1. In3LaTe6 (P4/ncc): HSE06 computed smallest valence-to-conduction band separation at the same k-point 1.43 eV, computed band gap in the presence of spin-orbit coupling 1.19 eV
2. TlCaVO5 (C2/c): HSE06 computed smallest valence-to-conduction band separation at the same k-point 3.38 eV
3. LiRaBiTe3 (Cmcm): HSE06 computed smallest valence-to-conduction band separation at the same k-point 1.73 eV, computed band gap in the presence of spin-orbit coupling 0.69 eV
4. TaAcO4 (I41/a): HSE06 computed smallest valence-to-conduction band separation at the same k-point 6.57 eV
5. α-magnesium arsenide: HSE06 computed smallest valence-to-conduction band separation at the same k-point 2.04 eV [experimental value: band gap 2.6 eV (cubic)]
6. orthorhombic silicon diselenide (Ibam): HSE06 computed smallest valence-to-conduction band separation at the same k-point 2.85 eV, computed band gap in the presence of spin-orbit coupling 2.64 eV [experimental value: SiSe2 (phase not stated): band gap 2.4 eV]
7. Al3NiSi2O10 (Pnn2): HSE06 computed smallest valence-to-conduction band separation at the same k-point 3.04 eV
8. zinc selenite (Pnma): HSE06 computed smallest valence-to-conduction band separation at the same k-point 5.36 eV, mass per unit volume 5.51 g/cm³, energy relative to competing phases 71 meV atom⁻¹ [experimental value: ZnSeO3 (α): density 3.94 g/cm³]